Computed values

4H-SiC (P63mc), S on C's site next to Ti on Si's site, 4H polytype, charge 0, spin 1, on the quasi-cubic site of C and the quasi-cubic site of Si, about C3v symmetry, nucleus: Si with 4 C at 1.83 to 1.94 Å, 2.71 Å from the atom with the most spin, mean of 3 alike
functional: HSE
remark: the isotropic part lacks core polarization
²⁹Si principal hyperfine coupling constant (smallest in magnitude): -10.4 MHz
median-magnitude eigenvalue of A(²⁹Si): -10.5 MHz
²⁹Si HF tensor principal value Aii (largest in magnitude): -11.8 MHz

Si, gold-sodium pair (Au_Si–Naᵢ), charge -1, spin 1/2, about C1 symmetry, nucleus: Si with 4 Si at 2.35 to 2.36 Å, 3.83 Å from the atom with the most spin
functional: HSE
remark: the isotropic part lacks core polarization
²⁹Si principal hyperfine coupling constant (smallest in magnitude): -18.2 MHz
median-magnitude eigenvalue of A(²⁹Si): -18.8 MHz
²⁹Si HF tensor principal value Aii (largest in magnitude): -29.1 MHz